First-principles data

1. NaMg2InSe4 in I-42m: DFT (PBEsol) theoretical lowest direct band-gap energy E_dir 1.941 eV
2. MgSb2F8 in C2/m, sheet, 1 layer: SCAN theoretical lowest direct band-gap energy E_dir 5.915 eV
3. HgP2 in Pna21, (100) surface, 19.6 Å film: hybrid DFT (HSE06) theoretical lowest direct band-gap energy E_dir 2.116 eV
4. ordered Mg2Si0.25Sn0.75 in Pm-3m, no. 221: GW (G0W0 from r²SCAN) theoretical lowest direct band-gap energy E_dir 0.363 eV
5. Ag3BrI2 in Imm2, no. 44: HSEsol theoretical lowest direct band-gap energy E_dir 2.275 eV, directional harmonic mean hole mass ⟨1/mh*⟩⁻¹ 0.546 m_0
6. InCu2LaO4 in P-3m1, no. 164, (11-20) face, 7.2 Å film: hybrid DFT (HSE06) theoretical lowest direct band-gap energy E_dir 1.961 eV
7. strontium peroxide (SrO2) in Immm, no. 71, (010) face, 10.9 Å film: r²SCAN+rVV10 theoretical lowest direct band-gap energy E_dir 1.812 eV
8. scheelite-type lithium scandium tetrafluoride, (001) face, 5.0 Å film: hybrid DFT (HSE06) theoretical lowest direct band-gap energy E_dir 9.224 eV